Computed values

orthorhombic Na2HfS3 (#70) / HSE06 / width of the electrochemical stability window vs. Na 1.88 V